Si(100)-(2×1), with one Br on each dimer atom, one impact of a neutral 50 eV Ar atom, incident at 75° from the normal, on a line that passes 1.18 Å from Br 2.1 Å above the top and 0.66 Å from Br 2.1 Å above the top, slab at 0 K, depths below the host's highest atom, negative above it | r2SCAN molecular dynamics (remark: one trajectory, not a mean) | depth of the projectile (at 164.8 fs) -6.10 Å